When MgHg4Se2Te3 (I-4m2) is calculated with DFT (LDA) (remark: without LO-TO splitting), the maximum zone-center phonon frequency (no LO-TO splitting) is 290 cm⁻¹.
We ran PET-OMat-S (machine-learned potential) on tetragonal Mo2Ni2Si3Ge (No. 99) (remark: without LO-TO splitting) and found that its maximum zone-center phonon frequency (no LO-TO splitting) is 315 cm⁻¹.
We ran DFT-PBEsol on trigonal ScInN2 (No. 164) (remark: without LO-TO splitting) and found that its maximum zone-center phonon frequency (no LO-TO splitting) is 558 cm⁻¹.
We ran DFT-PBEsol on trigonal Bi2ThLi2 (No. 164) (remark: without LO-TO splitting) and found that its maximum zone-center phonon frequency (no LO-TO splitting) is 294 cm⁻¹.
When tetragonal Al4Cr (No. 87) is calculated with DFT-r2SCAN (remark: doubtful: it relaxed to a cell whose proportions differ from the given one's by over 8%; without LO-TO splitting), the maximum zone-center phonon frequency (no LO-TO splitting) is 348 cm⁻¹.
When BaSn5 (P6/mmm) is calculated with rev-vdW-DF2 (remark: without LO-TO splitting), the maximum zone-center phonon frequency (no LO-TO splitting) is 119 cm⁻¹.
We ran rev-vdW-DF2 on L12 Pt3Y (remark: without LO-TO splitting) and found that its maximum zone-center phonon frequency (no LO-TO splitting) is 200 cm⁻¹.
When Y2MnZrS6 (R3) is calculated with DFT-PBEsol (remark: without LO-TO splitting), the maximum zone-center phonon frequency (no LO-TO splitting) is 341 cm⁻¹.
When MoCo3Si5 (P3m1) is calculated with PET-OMat-S (machine-learned potential) (remark: without LO-TO splitting), the maximum zone-center phonon frequency (no LO-TO splitting) is 374 cm⁻¹.
We ran DFT (LDA) on Hg3SnS4 (Pm-3m) (remark: without LO-TO splitting) and found that its maximum zone-center phonon frequency (no LO-TO splitting) is 270 cm⁻¹.
When rhombohedral Bi4AuPd2 (No. 166) is calculated with MACE-MPA-0 (machine-learned potential) (remark: without LO-TO splitting), the maximum zone-center phonon frequency (no LO-TO splitting) is 126 cm⁻¹.
We ran MACE-MPA-0 (machine-learned potential) on LaPdGaSi (Cmcm) (remark: without LO-TO splitting) and found that its maximum zone-center phonon frequency (no LO-TO splitting) is 257 cm⁻¹.